Relaxed structures from a DFT study of these cases:
- the Mo-H pair (Mo on Ru's site and interstitial H) in Ru (P63/mmc); 96-site supercell
- Mo on Ru's site in Ru (P63/mmc); 96-site supercell
- interstitial H in Ru (P63/mmc); 96-site supercell

They can include metastable forms, forms that only their symmetry keeps from distorting, and reference structures, such as a clean host or a free molecule. Many lattices were held, and may come from another functional. Learned potentials proposed many of the starting structures, and made any amorphous part.

A supercell with Mo in place of Ru and interstitial H (1 H, 1 Mo and 95 Ru atoms), relaxed in r2SCAN:
97
Lattice="10.8325 0 0 -5.4162 9.3812 0 0 0 12.8055" pbc="T T T"
Mo 0 1.607 1.097
Ru 2.726 1.573 1.071
Ru 5.416 1.562 1.067
Ru 8.107 1.573 1.071
Ru -1.366 3.92 1.067
Ru 1.366 3.92 1.067
Ru 4.06 3.909 1.067
Ru 6.773 3.909 1.067
Ru 5.416 6.248 1.072
Ru -2.707 6.258 1.068
Ru 0 6.253 1.068
Ru 2.707 6.258 1.068
Ru -4.035 8.573 1.088
Ru -1.358 8.601 1.068
Ru 1.358 8.601 1.068
Ru 4.035 8.573 1.088
Ru 1.366 0.782 3.21
Ru 4.063 0.784 3.207
Ru 6.77 0.784 3.207
Ru 9.467 0.782 3.21
Ru 0 3.143 3.212
Ru 2.707 3.128 3.202
Ru 5.416 3.128 3.2
Ru 8.125 3.128 3.202
Ru -1.354 5.474 3.205
Ru 1.354 5.474 3.205
Ru 4.061 5.474 3.202
Ru 6.771 5.474 3.202
Ru -2.706 7.819 3.209
Ru 0 7.82 3.201
Ru 2.706 7.819 3.209
Ru 5.416 7.818 3.209
Ru 0 1.566 5.33
Ru 2.711 1.57 5.342
Ru 5.416 1.566 5.338
Ru 8.122 1.57 5.342
Ru -1.36 3.91 5.343
Ru 1.36 3.91 5.343
Ru 4.063 3.91 5.336
Ru 6.769 3.91 5.336
Ru -2.708 6.255 5.337
Ru 0 6.256 5.336
Ru 2.708 6.255 5.337
Ru 5.416 6.254 5.335
Ru -4.064 8.596 5.345
Ru -1.353 8.6 5.337
Ru 1.353 8.6 5.337
Ru 4.064 8.596 5.345
Ru 1.354 0.783 7.469
Ru 4.065 0.781 7.471
Ru 6.767 0.781 7.471
Ru 9.478 0.783 7.469
Ru 0 3.127 7.469
Ru 2.708 3.127 7.469
Ru 5.416 3.127 7.471
Ru 8.124 3.127 7.469
Ru -1.354 5.475 7.469
Ru 1.354 5.475 7.469
Ru 4.062 5.471 7.47
Ru 6.77 5.471 7.47
Ru -2.705 7.815 7.471
Ru 0 7.817 7.47
Ru 2.705 7.815 7.471
Ru 5.416 7.816 7.469
Ru 0 1.568 9.604
Ru 2.713 1.569 9.593
Ru 5.416 1.563 9.604
Ru 8.119 1.569 9.593
Ru -1.359 3.908 9.597
Ru 1.359 3.908 9.597
Ru 4.062 3.909 9.605
Ru 6.77 3.909 9.605
Ru 5.416 6.247 9.596
Ru -2.708 6.252 9.602
Ru 0 6.254 9.603
Ru 2.708 6.252 9.602
Ru -4.06 8.592 9.592
Ru -1.352 8.597 9.603
Ru 1.352 8.597 9.603
Ru 4.06 8.592 9.592
Ru 1.388 0.792 11.714
Ru 4.06 0.782 11.736
Ru 6.772 0.782 11.736
Ru 9.445 0.792 11.714
Ru 0 3.141 11.731
Ru 2.706 3.123 11.737
Ru 5.416 3.126 11.739
Ru 8.127 3.123 11.737
Ru -1.354 5.472 11.736
Ru 1.354 5.472 11.736
Ru 4.062 5.472 11.739
Ru 6.77 5.472 11.739
Ru -2.7 7.813 11.732
Ru 0 7.818 11.74
Ru 2.7 7.813 11.732
Ru 5.416 7.778 11.711
H 5.416 9.354 12.768

A supercell with Mo in place of Ru and interstitial H (1 H, 1 Mo and 95 Ru atoms), relaxed in r2SCAN:
97
Lattice="10.8325 0 0 -5.4162 9.3812 0 0 0 12.8055" pbc="T T T"
Ru -1.393 3.902 1.047
Ru 1.393 3.902 1.047
Ru 0 6.286 1.045
Mo 0 1.559 1.06
Ru 2.723 1.572 1.066
Ru 5.416 1.561 1.067
Ru 8.109 1.572 1.066
Ru 4.061 3.909 1.067
Ru 6.772 3.909 1.067
Ru -2.716 6.263 1.063
Ru 2.716 6.263 1.063
Ru 5.416 6.259 1.068
Ru -4.06 8.589 1.067
Ru -1.355 8.601 1.067
Ru 1.355 8.601 1.067
Ru 4.06 8.589 1.067
H 0 4.687 2.13
Ru 1.36 0.78 3.206
Ru 4.06 0.781 3.204
Ru 6.772 0.781 3.204
Ru 9.472 0.78 3.206
Ru 0 3.106 3.227
Ru 2.714 3.122 3.206
Ru 5.416 3.126 3.2
Ru 8.119 3.122 3.206
Ru -1.382 5.49 3.227
Ru 1.382 5.49 3.227
Ru 4.061 5.474 3.201
Ru 6.772 5.474 3.201
Ru -2.709 7.818 3.206
Ru 0 7.827 3.206
Ru 2.71 7.818 3.206
Ru 5.416 7.822 3.201
Ru 0 1.559 5.335
Ru 2.711 1.566 5.343
Ru 5.416 1.562 5.336
Ru 8.122 1.566 5.343
Ru -1.364 3.905 5.348
Ru 1.364 3.905 5.348
Ru 4.064 3.906 5.336
Ru 6.768 3.906 5.336
Ru -2.713 6.254 5.343
Ru 0 6.259 5.343
Ru 2.713 6.254 5.343
Ru 5.416 6.251 5.334
Ru -4.065 8.595 5.342
Ru -1.354 8.598 5.338
Ru 1.354 8.598 5.338
Ru 4.065 8.595 5.342
Ru 1.353 0.78 7.47
Ru 4.065 0.778 7.47
Ru 6.767 0.778 7.47
Ru 9.479 0.78 7.47
Ru 0 3.123 7.471
Ru 2.709 3.124 7.47
Ru 5.416 3.125 7.47
Ru 8.124 3.124 7.47
Ru -1.356 5.474 7.471
Ru 1.356 5.474 7.471
Ru 4.063 5.47 7.47
Ru 6.769 5.47 7.47
Ru -2.706 7.814 7.469
Ru 0 7.816 7.47
Ru 2.706 7.814 7.469
Ru 5.416 7.815 7.469
Ru 0 1.563 9.611
Ru 2.711 1.567 9.596
Ru 5.416 1.563 9.603
Ru 8.121 1.567 9.596
Ru -1.361 3.907 9.596
Ru 1.361 3.907 9.596
Ru 4.063 3.908 9.605
Ru 6.769 3.908 9.605
Ru -2.71 6.253 9.603
Ru 0 6.256 9.602
Ru 2.71 6.253 9.603
Ru 5.416 6.253 9.604
Ru -4.065 8.594 9.596
Ru -1.353 8.598 9.603
Ru 1.353 8.598 9.603
Ru 4.065 8.594 9.596
Ru 1.361 0.779 11.732
Ru 4.061 0.782 11.735
Ru 6.771 0.782 11.735
Ru 9.471 0.779 11.732
Ru 0 3.134 11.726
Ru 2.709 3.125 11.733
Ru 5.416 3.127 11.739
Ru 8.123 3.125 11.733
Ru -1.359 5.476 11.73
Ru 1.359 5.476 11.73
Ru 4.063 5.475 11.738
Ru 6.77 5.475 11.738
Ru -2.71 7.82 11.734
Ru 0 7.822 11.733
Ru 2.71 7.82 11.734
Ru 5.416 7.823 11.738

A supercell with Mo in place of Ru and interstitial H (1 H, 1 Mo and 95 Ru atoms), relaxed in r2SCAN:
97
Lattice="10.8325 0 0 -5.4162 9.3812 0 0 0 12.8055" pbc="T T T"
Mo 0.003 1.565 1.074
Ru 2.721 1.568 1.067
Ru 5.413 1.563 1.072
Ru 8.11 1.574 1.072
Ru -1.366 3.918 1.068
Ru 1.364 3.918 1.067
Ru 4.06 3.907 1.067
Ru 6.772 3.909 1.068
Ru -2.707 6.255 1.067
Ru -0.002 6.251 1.068
Ru 2.706 6.251 1.072
Ru 5.417 6.255 1.068
Ru -4.06 8.585 1.068
Ru -1.358 8.6 1.068
Ru 1.351 8.598 1.073
Ru 4.064 8.582 1.072
Ru 1.363 0.777 3.208
Ru 4.062 0.782 3.205
Ru 6.77 0.783 3.206
Ru 9.472 0.778 3.207
Ru 0 3.137 3.208
Ru 2.706 3.126 3.201
Ru 5.416 3.127 3.201
Ru 8.128 3.127 3.201
Ru -1.354 5.472 3.206
Ru 1.354 5.472 3.205
Ru 4.062 5.473 3.201
Ru 6.772 5.473 3.201
Ru -2.708 7.818 3.206
Ru 0 7.818 3.201
Ru 2.709 7.817 3.206
Ru 5.418 7.821 3.201
Ru 0.002 1.565 5.328
Ru 2.712 1.569 5.342
Ru 5.417 1.565 5.338
Ru 8.123 1.57 5.342
Ru -1.358 3.91 5.343
Ru 1.361 3.909 5.342
Ru 4.064 3.91 5.335
Ru 6.771 3.91 5.335
Ru -2.708 6.254 5.338
Ru 0.001 6.255 5.336
Ru 2.71 6.253 5.338
Ru 5.418 6.254 5.335
Ru -4.064 8.596 5.343
Ru -1.353 8.599 5.336
Ru 1.353 8.599 5.336
Ru 4.067 8.595 5.342
Ru 1.355 0.783 7.469
Ru 4.064 0.781 7.469
Ru 6.764 0.783 7.464
Ru 9.485 0.785 7.464
Ru 0.001 3.127 7.469
Ru 2.709 3.128 7.471
Ru 5.416 3.128 7.469
Ru 8.125 3.131 7.463
Ru -1.353 5.475 7.47
Ru 1.355 5.475 7.469
Ru 4.063 5.471 7.469
Ru 6.77 5.472 7.47
Ru -2.705 7.817 7.47
Ru -0.004 7.816 7.464
Ru 2.706 7.811 7.464
Ru 5.42 7.816 7.463
Ru 0.008 1.568 9.606
Ru 2.71 1.567 9.599
Ru 5.408 1.569 9.598
Ru 8.123 1.6 9.576
Ru -1.361 3.907 9.597
Ru 1.358 3.909 9.599
Ru 4.064 3.91 9.605
Ru 6.771 3.908 9.604
Ru 2.709 6.244 9.598
Ru -2.71 6.253 9.602
Ru -0.001 6.257 9.603
Ru 5.416 6.255 9.604
Ru -4.067 8.594 9.597
Ru -1.352 8.597 9.603
Ru 1.322 8.581 9.579
Ru 4.093 8.58 9.576
H 2.697 9.375 10.65
Ru 1.36 0.777 11.733
Ru 4.062 0.782 11.736
Ru -0.001 3.135 11.733
Ru 2.705 3.125 11.738
Ru 5.415 3.124 11.74
Ru 8.126 3.134 11.742
Ru -1.354 5.471 11.734
Ru 1.354 5.472 11.736
Ru 4.059 5.473 11.74
Ru 6.769 5.472 11.739
Ru -2.709 7.818 11.734
Ru -0.009 7.813 11.743
Ru 5.423 7.815 11.742
Ru 6.742 0.797 11.757
Ru 9.498 0.793 11.758
Ru 2.707 7.786 11.757

A supercell with Mo in place of Ru and interstitial H (1 H, 1 Mo and 95 Ru atoms), relaxed in r2SCAN:
97
Lattice="10.8325 0 0 -5.4162 9.3812 0 0 0 12.8055" pbc="T T T"
Mo 0.008 1.559 1.071
Ru 2.725 1.567 1.068
Ru 5.417 1.56 1.069
Ru 8.109 1.565 1.074
Ru -1.363 3.921 1.074
Ru 1.37 3.919 1.072
Ru 4.062 3.907 1.066
Ru 6.77 3.909 1.074
Ru -2.705 6.255 1.069
Ru 0.001 6.252 1.069
Ru 2.707 6.255 1.066
Ru 5.418 6.256 1.066
Ru -4.057 8.583 1.068
Ru -1.355 8.6 1.067
Ru 1.357 8.6 1.069
Ru 4.062 8.58 1.072
Ru 1.363 0.776 3.205
Ru 4.063 0.781 3.206
Ru 6.771 0.781 3.206
Ru 9.472 0.776 3.208
Ru 0.002 3.135 3.208
Ru 2.707 3.125 3.201
Ru 5.416 3.126 3.201
Ru 8.127 3.126 3.204
Ru -1.353 5.472 3.206
Ru 1.355 5.472 3.204
Ru 4.061 5.473 3.198
Ru 6.771 5.473 3.201
Ru -2.707 7.817 3.206
Ru 0 7.817 3.202
Ru 2.709 7.817 3.204
Ru 5.417 7.82 3.201
Ru 0.001 1.563 5.328
Ru 2.71 1.569 5.342
Ru 5.415 1.565 5.338
Ru 8.12 1.568 5.343
Ru -1.36 3.91 5.343
Ru 1.359 3.909 5.342
Ru 4.062 3.911 5.333
Ru 6.767 3.911 5.336
Ru -2.71 6.255 5.338
Ru -0.001 6.256 5.337
Ru 2.708 6.254 5.335
Ru 5.414 6.254 5.333
Ru -4.066 8.595 5.342
Ru -1.354 8.599 5.338
Ru 1.351 8.599 5.337
Ru 4.064 8.595 5.342
Ru 1.356 0.781 7.464
Ru 4.064 0.782 7.47
Ru 6.763 0.78 7.465
Ru 9.478 0.778 7.465
Ru 0.003 3.129 7.465
Ru 2.708 3.129 7.468
Ru 5.413 3.13 7.469
Ru 8.119 3.13 7.464
Ru -1.356 5.48 7.465
Ru 1.353 5.477 7.468
Ru 4.06 5.473 7.469
Ru 6.767 5.474 7.469
Ru -2.708 7.816 7.47
Ru -0.001 7.819 7.47
Ru 2.704 7.816 7.468
Ru 5.414 7.817 7.468
Ru 0.03 1.546 9.587
Ru 2.709 1.568 9.596
Ru 5.418 1.564 9.603
Ru 8.094 1.553 9.577
Ru -1.36 3.94 9.577
Ru 1.367 3.913 9.592
Ru 4.062 3.909 9.605
Ru 6.762 3.914 9.601
Ru -2.708 6.252 9.603
Ru -0.003 6.255 9.603
Ru 2.707 6.255 9.601
Ru 5.416 6.254 9.605
Ru -4.065 8.596 9.596
Ru -1.354 8.599 9.603
Ru 1.352 8.601 9.603
Ru 4.065 8.586 9.592
H -1.348 2.342 10.672
Ru 1.372 0.771 11.737
Ru 4.063 0.782 11.735
Ru 6.765 0.777 11.741
Ru 2.705 3.126 11.738
Ru 5.418 3.127 11.74
Ru -1.353 5.48 11.741
Ru 1.355 5.471 11.735
Ru 4.062 5.473 11.738
Ru 6.772 5.471 11.74
Ru -2.708 7.816 11.735
Ru 0.001 7.817 11.738
Ru 2.71 7.818 11.735
Ru 5.416 7.821 11.738
Ru 9.473 0.745 11.757
Ru 8.098 3.142 11.761
Ru 0.029 3.15 11.757
